Simulation summary

According to HSE06 on r²SCAN+rVV10 geometries, perovskite SrHfO3 with 1 Y for Hf and 1 Nb for Hf in 8 formula units (lowest arrangement found, stress-free, space group P-1) (remark: not checked against measurements) has a calculated band-gap energy of 4.46 eV.
According to HSE06 on r²SCAN+rVV10 geometries, Y–Ti co-doped polar o-phase HfO2 (Pca2_1) with Y on 6.25% and Ti on 3.12% of cation sites, compensated by vacancies on 1.56% of O sites (fully relaxed, one Hf29Y2TiO63 SQS, uniform switching through the tetragonal P4_2/nmc structure) (remark: the tetragonal structure is distorted) has a calculated band-gap energy (at the transition state) of 4.55 eV.
According to r²SCAN+rVV10, a 5-layer stack of BN in Ab Bc Ab Ca Ac stacking (stacking listed bottom to top, anions in uppercase) (remark: not checked against measurements) has a calculated band-gap energy of 4.76 eV.
According to r²SCAN+rVV10, antipolar orthorhombic (Pbca) HfO2 with Al on 6.25% of the cation sites and compensating vacancies on 1.56% of the O sites, with the dopants filling adjacent cation planes in turn, normal to the polar phase's b axis (stress-free, Hf30Al2O63 cell) (remark: not checked against measurements) has a calculated band-gap energy (counting any defect levels) of 4.28 eV.
At the HSE06 on r²SCAN+rVV10 geometries level, polar orthorhombic (Pca21) Hf0.5Zr0.5O2 with Ce on 6.25% of the cation sites ((001) film under 0% biaxial strain, one quasirandom Hf15Zr15Ce2O64 supercell, lowest of the unconstrained polarization-reversal paths found, 32 f.u. reversed) shows a calculated band-gap energy (at the transition state) of 4.07 eV.
According to RPBE//rev-vdW-DF2, diamond cubic Si (Fd-3m) (remark: on a k-mesh that can miss the band edges) has a calculated band-gap energy of 0.67 eV. As measured, Si (Fd-3m) has a band gap of 1.11 eV (cubic).
According to HSE06 on r²SCAN+rVV10 geometries, Ge-substituted ZrO2 (monoclinic, P21/c) with a Ge cation fraction of 6.25% (-2% biaxial strain relative to the polar phase's (001) plane, lowest-energy orientation for this phase, one Zr30Ge2O64 SQS cell) (remark: not checked against measurements) has a calculated band-gap energy (counting any defect levels) of 4.99 eV.
At the rev-vdW-DF2 with spin-orbit coupling level, few-layer WSe2 (N = 3, stacking order AbA BcB AbA) (stacking listed bottom to top, anions in uppercase) (remark: not checked against measurements) shows a calculated band-gap energy of 1.01 eV.